Simulation summary

r2SCAN+U+rVV10 gives CrF2 (I41/a) a magnetic moment of 0.00 μ_B/atom.